Simulation summary

MEAM (force field) predicts that L12 Pt3Al (ε_biax = -2.4% in the (001) plane) (remark: without LO-TO splitting) has a top optical phonon of 384 cm⁻¹.
DFT (LDA) predicts that TaAu (space group Cmme) has a volume of 17 Å³ per atom.